PBE run on Cu2InAlO4 in P-3m1, #164, +2.4% uniaxial strain along [1-100] (remark: without LO-TO splitting) finished: highest Γ-point phonon frequency = 715 1/cm
PET-MAD-S 1.6 (machine-learned potential) run on Ti2Ag in I4/mmm, #139 (remark: without LO-TO splitting) finished: highest Γ-point phonon frequency = 274 1/cm